Relaxed structures from a DFT study of one NO molecule on free-standing monolayer h-BN with a ten-atom hole (two fused rings) whose 8 rim atoms each carry one H; the relaxed defect's two sides differ

They can include metastable forms, forms that only their symmetry keeps from distorting, and reference structures, such as a clean host or a free molecule. Many lattices were held, and may come from another functional. Learned potentials proposed many of the starting structures, and made any amorphous part.

A sheet (43 B, 8 H, 44 N and 1 O atoms, net moment 1 μB), relaxed in r2SCAN+rVV10:
96
Lattice="14.9898 8.6544 0 -14.9898 8.6544 0 0 0 14" pbc="T T F"
H 12.901 8.48 5.793
N -3.138 1.815 5.932
H -0.888 1.897 5.852
B -1.899 2.534 5.925
B 11.847 9.037 5.889
B -4.391 2.538 6.011
N -1.879 3.96 6.006
B 10.615 6.853 6.005
N 10.622 8.307 5.962
B 9.365 9.023 6.023
N 9.361 10.465 6.041
N -3.172 14.758 6.018
H -2.3 15.262 5.997
H 0.627 3.02 6.06
N -6.872 3.971 6.138
N -4.378 3.974 6.055
N 0.626 4.027 6.071
B -5.627 4.696 6.113
B -3.127 4.692 6.051
B -0.623 4.694 6.052
B 1.876 4.697 6.12
B 6.874 4.694 6.141
N -5.622 6.135 6.143
N -3.124 6.131 6.092
N -0.628 6.137 6.09
N 1.878 6.14 6.131
N 4.376 6.138 6.147
N 6.871 6.136 6.115
N 9.364 6.135 6.055
B -4.373 6.854 6.126
B -1.875 6.855 6.103
B 0.625 6.855 6.125
B 3.125 6.859 6.149
B 5.623 6.858 6.133
B 8.118 6.856 6.076
N -4.373 8.295 6.144
N -1.875 8.296 6.132
N 5.622 8.3 6.137
N 8.12 8.3 6.068
B -3.124 9.016 6.139
B 6.87 9.021 6.113
N -3.124 10.456 6.142
N 6.868 10.462 6.134
B -4.374 11.179 6.136
B 8.112 11.186 6.105
N -6.869 12.625 6.136
N -4.375 12.618 6.107
N -1.87 12.618 6.145
B -5.621 13.346 6.097
B -3.127 13.342 6.089
H 2.117 1.948 6.201
B 3.152 2.546 6.208
N 3.132 3.971 6.16
N 5.626 3.973 6.175
B -8.121 4.692 6.2
B 4.38 4.697 6.162
N -8.115 6.133 6.228
B -6.871 6.856 6.191
N -6.87 8.298 6.198
N 0.625 8.297 6.156
N 3.125 8.299 6.168
B -8.119 9.019 6.231
B -5.622 9.017 6.167
B -0.625 9.015 6.156
B 1.874 9.018 6.182
B 4.373 9.021 6.169
N -8.116 10.463 6.211
N -5.621 10.459 6.158
N -0.625 10.457 6.181
N 1.873 10.458 6.221
N 4.372 10.461 6.201
B -9.361 11.186 6.216
B -6.869 11.183 6.168
B -1.875 11.173 6.157
B 0.625 11.175 6.224
B 3.123 11.183 6.238
B 5.62 11.183 6.189
N 5.624 12.622 6.228
B -0.626 13.313 6.206
H -0.628 14.509 6.206
N -10.603 6.126 6.329
B -9.364 6.854 6.284
N -9.364 8.299 6.284
B -10.618 9.018 6.323
N -10.615 10.47 6.26
N 0.618 12.62 6.265
N 3.124 12.621 6.29
B 1.875 13.348 6.329
B 4.375 13.343 6.286
B -11.853 6.848 6.396
N -11.824 8.271 6.417
N 1.919 14.765 6.421
H 1.047 15.269 6.447
H -12.698 8.771 6.454
N 0.186 0.396 7.868
O -0.497 16.833 8.207

A sheet (43 B, 8 H, 44 N and 1 O atoms, net moment 1 μB), relaxed in r2SCAN+rVV10:
96
Lattice="14.9898 8.6544 0 -14.9898 8.6544 0 0 0 14" pbc="T T F"
H -0.916 1.918 5.569
B -1.921 2.546 5.738
H 12.886 8.488 5.737
N -3.159 1.825 5.808
H 0.604 3.031 5.848
N -1.9 3.973 5.845
B 11.83 9.046 5.816
B -4.409 2.547 5.918
N 0.606 4.036 5.909
B -3.147 4.702 5.937
B -0.646 4.705 5.904
N 10.606 8.316 5.924
N -4.399 3.984 5.958
B -5.646 4.704 6.043
B 1.855 4.705 6.005
N -3.145 6.141 6.006
N -0.648 6.146 5.988
N 1.858 6.147 6.046
N 9.346 6.144 6.04
B -1.895 6.864 6.023
B 0.605 6.863 6.044
B 8.1 6.865 6.045
B 10.597 6.862 5.995
N 8.102 8.308 6.029
B 9.348 9.031 5.976
N 9.343 10.473 5.978
N -3.189 14.767 6.036
H -2.319 15.271 6.014
H 2.096 1.956 6.131
B 3.132 2.553 6.138
N -6.891 3.979 6.084
N 3.111 3.978 6.069
N 5.605 3.981 6.123
B 4.359 4.705 6.092
B 6.854 4.702 6.103
N -5.642 6.143 6.083
N 4.356 6.145 6.082
N 6.852 6.144 6.075
B -6.89 6.864 6.146
B -4.393 6.863 6.064
B 3.105 6.866 6.084
B 5.604 6.866 6.083
N -4.393 8.304 6.103
N -1.895 8.304 6.084
N 0.605 8.305 6.106
N 3.105 8.307 6.121
N 5.603 8.308 6.093
B -5.642 9.025 6.136
B -3.144 9.024 6.108
B -0.644 9.023 6.123
B 1.854 9.025 6.145
B 4.354 9.028 6.13
B 6.852 9.028 6.071
N -5.641 10.467 6.142
N -3.144 10.465 6.137
N 6.85 10.47 6.093
B -6.889 11.191 6.146
B -4.393 11.187 6.135
B 8.094 11.193 6.053
N -6.889 12.634 6.114
N -4.394 12.627 6.117
B -5.64 13.355 6.089
B -3.146 13.351 6.116
B -8.139 4.7 6.162
N -8.135 6.141 6.192
N -6.89 8.306 6.161
B -8.139 9.027 6.198
N -10.636 10.477 6.214
N -8.136 10.471 6.179
N -0.644 10.464 6.181
N 1.854 10.465 6.207
N 4.353 10.469 6.173
B -9.382 11.194 6.172
B -1.894 11.181 6.17
B 0.605 11.182 6.232
B 3.104 11.189 6.226
B 5.602 11.19 6.157
N -1.89 12.626 6.19
N 5.605 12.629 6.201
N -10.621 6.133 6.318
B -9.383 6.862 6.259
N -9.384 8.307 6.253
B -10.638 9.025 6.295
N 0.599 12.626 6.308
N 3.105 12.628 6.291
B -0.647 13.319 6.283
B 4.357 13.35 6.275
H -0.652 14.514 6.342
B -11.87 6.855 6.398
N -11.841 8.279 6.408
H -12.715 8.78 6.449
B 1.857 13.354 6.354
N 1.903 14.771 6.444
H 1.032 15.276 6.486
O 0.324 0.932 8.17
N -0.497 1.706 8.431

A sheet (43 B, 8 H, 44 N and 1 O atoms, net moment 1 μB), relaxed in r2SCAN+rVV10:
96
Lattice="14.9898 8.6544 0 -14.9898 8.6544 0 0 0 14" pbc="T T F"
H 1.053 15.242 5.746
H -12.687 8.764 5.827
N 1.926 14.747 5.848
N -11.817 8.257 5.89
H -0.642 14.484 5.876
B 3.143 15.488 5.915
B -10.617 9.006 6.046
N 0.618 12.604 6.019
B -0.631 13.296 6.013
B 1.876 13.328 5.975
N 4.388 14.767 6.044
B -9.364 6.842 6.12
N -9.365 8.287 6.118
N -10.618 10.457 6.14
B 0.624 11.162 6.136
N 3.124 12.607 6.079
B 4.376 13.329 6.104
H 2.111 1.938 6.175
B 3.148 2.534 6.208
N -8.117 6.121 6.208
N -6.872 8.286 6.24
B -8.12 9.007 6.192
N -0.625 10.444 6.198
N 1.873 10.446 6.183
N 4.371 10.449 6.237
N -8.118 10.451 6.214
B -9.364 11.174 6.211
B -1.875 11.161 6.204
B 3.123 11.169 6.166
N -1.871 12.605 6.157
N 5.622 12.61 6.202
B 6.868 13.335 6.244
N 3.13 3.957 6.311
N 5.624 3.96 6.276
B 4.378 4.684 6.307
B 6.873 4.681 6.304
N -5.624 6.124 6.323
N 4.375 6.125 6.331
N 6.871 6.123 6.339
B -6.872 6.844 6.257
B -4.374 6.843 6.339
B 3.124 6.846 6.327
B 5.622 6.845 6.334
N -4.374 8.284 6.302
N -1.875 8.285 6.313
N 0.624 8.285 6.296
N 3.124 8.287 6.294
N 5.622 8.287 6.327
B -5.623 9.005 6.267
B -3.125 9.005 6.29
B -0.625 9.003 6.271
B 1.873 9.006 6.259
B 4.372 9.008 6.287
B 6.87 9.008 6.347
N -5.622 10.447 6.258
N -3.124 10.445 6.254
N 6.867 10.45 6.325
B -6.87 11.171 6.254
B -4.374 11.167 6.258
B 5.62 11.17 6.254
N -6.87 12.613 6.289
N -4.375 12.607 6.268
N 8.116 12.614 6.326
B -5.62 13.334 6.307
B -3.126 13.33 6.251
N -3.168 14.746 6.342
N -4.38 3.964 6.426
B -5.628 4.684 6.359
B -3.128 4.681 6.438
B 1.875 4.685 6.382
N -3.126 6.121 6.388
N -0.629 6.127 6.399
N 1.877 6.128 6.356
N 9.365 6.123 6.357
B -1.876 6.845 6.37
B 0.624 6.844 6.355
B 8.119 6.844 6.363
B 10.618 6.841 6.39
N 8.12 8.288 6.383
B 9.366 9.01 6.421
N 9.361 10.453 6.421
B 8.112 11.173 6.358
H -2.296 15.25 6.357
B -1.898 2.522 6.54
H 0.624 3.011 6.505
N -1.88 3.95 6.492
N 0.626 4.017 6.471
B -0.625 4.684 6.461
N 10.625 8.294 6.452
B 11.852 9.024 6.517
N 11.852 10.458 6.518
B 10.599 11.181 6.456
H -0.887 1.884 6.593
H 12.91 8.467 6.566
O -13.976 8.356 8.215
N 0.656 15.907 8.254

A sheet (43 B, 8 H, 44 N and 1 O atoms, net moment 1 μB), relaxed in r2SCAN+rVV10:
96
Lattice="14.9898 8.6544 0 -14.9898 8.6544 0 0 0 14" pbc="T T F"
O -0.163 0.194 5.67
N -14.797 8.553 6.732
B -11.858 6.846 8.046
N -11.829 8.268 8.041
H -12.704 8.769 8.037
N 1.915 14.765 8.044
H 1.043 15.271 8.041
H 2.114 1.949 8.06
B 3.15 2.545 8.077
N -6.873 3.969 8.138
N 3.13 3.97 8.104
N 5.624 3.971 8.104
B -8.123 4.69 8.107
B 1.874 4.696 8.132
B 4.379 4.696 8.107
B 6.873 4.692 8.126
N -10.607 6.124 8.059
N -8.118 6.131 8.095
N -5.624 6.132 8.139
N 1.876 6.138 8.127
N 4.374 6.136 8.115
N 6.87 6.134 8.138
B -9.367 6.852 8.072
B -6.873 6.853 8.113
B -4.375 6.851 8.15
B 0.623 6.853 8.139
B 3.124 6.856 8.115
B 5.622 6.856 8.126
N -9.367 8.296 8.068
N -6.872 8.295 8.107
N -4.375 8.292 8.139
N -1.877 8.293 8.146
N 0.623 8.294 8.125
N 3.123 8.297 8.108
N 5.621 8.297 8.124
B -10.621 9.015 8.057
B -8.121 9.016 8.09
B -5.624 9.014 8.125
B -3.126 9.013 8.143
B -0.627 9.011 8.131
B 1.873 9.015 8.109
B 4.372 9.018 8.109
B 6.869 9.018 8.142
N -10.617 10.467 8.069
N -8.118 10.46 8.097
N -5.624 10.456 8.128
N -3.126 10.453 8.142
N -0.627 10.453 8.122
N 1.872 10.455 8.096
N 4.37 10.459 8.098
N 6.868 10.459 8.133
B -9.363 11.184 8.09
B -6.871 11.18 8.12
B -4.376 11.175 8.142
B -1.877 11.169 8.136
B 0.623 11.171 8.103
B 3.121 11.18 8.088
B 5.619 11.18 8.107
N -6.871 12.622 8.134
N -1.873 12.613 8.145
N 0.616 12.616 8.091
N 3.122 12.618 8.072
N 5.622 12.619 8.092
B -0.629 13.309 8.119
B 1.872 13.345 8.068
B 4.373 13.341 8.072
H -0.63 14.504 8.119
B -4.391 2.535 8.211
H 0.624 3.018 8.18
N -4.379 3.971 8.19
N -1.88 3.957 8.222
N 0.624 4.024 8.169
B -5.629 4.693 8.155
B -3.129 4.689 8.194
B -0.625 4.692 8.188
N -3.126 6.129 8.17
N -0.63 6.135 8.165
N 9.362 6.133 8.18
B 10.614 6.85 8.21
B -1.877 6.852 8.162
B 8.117 6.854 8.163
N 8.119 8.298 8.169
N 10.623 8.304 8.234
B 9.365 9.02 8.198
N 9.361 10.462 8.19
B 8.111 11.183 8.153
N -4.378 12.615 8.158
B -5.623 13.343 8.158
B -3.13 13.338 8.171
N -3.173 14.756 8.208
H -2.302 15.259 8.222
N -3.137 1.812 8.259
H -0.887 1.894 8.326
B -1.899 2.531 8.273
H 12.907 8.477 8.33
B 11.849 9.034 8.279
